With r²SCAN + dilute-defect thermodynamics, we obtain for off-center Si on La's site in LaSi2 (I41/amd) (remark: not checked against measurements) an effective formation energy at low temperature (stoichiometric crystal) of 1.52 eV.